When the (11-20) facet of ZnCd3STe3 (R3m) (film 11.0 angstroms in thickness) is calculated with HSE12, the IP is 6.00 eV. We ran DFT (PBEsol) on the (100) facet of ZnCd2Te3 (C2) (film 13.5 angstroms in thickness) and found that its IP is 5.23 eV. We ran r2SCAN+rVV10 on the (110) facet of ZrTl4Te4 (C2/m) (film 16.2 angstroms in thickness) and found that its IP is 4.67 eV. When the (110) facet of dicopper trioxide (Cu2O3) (Fdd2) (film 11.2 angstroms in thickness) is calculated with r2SCAN+rVV10, the IP is 7.25 eV. When the (100) surface of ScTaCo2Bi2 (Pmn21) (4.3 Å film) is calculated with HSE06 hybrid DFT, the IP is 4.36 eV. When the (010) facet of AlGa2B2P5 (Cm) (film 7.1 angstroms in thickness) is calculated with MS1, the IP is 5.68 eV. When the (110) facet of La2NSeF (C2/m) (film 3.8 angstroms in thickness) is calculated with DFT-LDA (remark: doubtful: the cells may differ in a second way, such as a distortion that only some of them made, so their differences needn't come from the stated change), the IP is 3.78 eV. We ran HISS on the (0001) facet of Fr3As (P63/mmc) (film 5.7 angstroms in thickness) and found that its IP is 1.89 eV. When the (11-20) facet of AcCsS2 (R-3m) (film 4.4 angstroms in thickness) is calculated with HSEsol, the IP is 5.05 eV. We ran r2SCAN meta-GGA on the (010) surface of Sc3GaN4 (C2/m) (7.8 Å film) and found that its IP is 3.68 eV. We ran HSE06 hybrid DFT on Li substituting for Cu in a sheet of CuGeO3 (1 in 6) (remark: doubtful) and found that its IP is 8.15 eV. We ran r2SCAN+rVV10 on the (110) surface of ZrGeO4 (I41/amd) (9.5 Å film) and found that its IP is 8.10 eV. When an isolated sheet of Pt5Se9Te (Cm) (1L) is calculated with r2SCAN+D3(BJ) (remark: doubtful), the IP is 5.70 eV. When the (11-20) facet of MnLa2MgO6 (R-3) (film 5.5 angstroms in thickness) is calculated with HISS, the IP is 7.50 eV. We ran r2SCAN+D3(BJ) on an isolated sheet of indium sulphide (In2S3) (Cm) (1L) (remark: doubtful) and found that its IP is 7.05 eV. We ran r2SCAN+D3(BJ) on an isolated sheet of GaInSe2 (P3m1) (1L) (remark: doubtful) and found that its IP is 6.05 eV.